DFT results

crystal & system & functional & remark & log₁₀ of the net reaction rate per surface site (s⁻¹) at 150 °C, side reactions ignored & log₁₀ of the net reaction rate per surface site (s⁻¹) at 250 °C, side reactions ignored & log₁₀ of the net reaction rate per surface site (s⁻¹) at 350 °C, side reactions ignored \\
\hline
amorphous SiO$_2$ with 4.1 OH/nm² & reaction [C6H4N3]* + HfCl4 → Cl* + [C6H4N3]HfCl3 at a full inhibitor layer of benzotriazole (bound by benzotriazole + OH* → C6H4N3* + H2O; 2.1 per nm²), 1.45 nm² cell, gas at 10 Pa & transition-state theory on r²SCAN+rVV10 & not checked against measurements; an unconfirmed saddle; one patch of a glass that a learned potential made; the slab has a lower form; with estimated vibrations & -6.1 & -4.5 & -3.8 \\